Calculated properties

HSE06+D3 run on Te2As2S in R-3m, sheet, 1-layer-thick film finished: electron affinity = 3.77 eV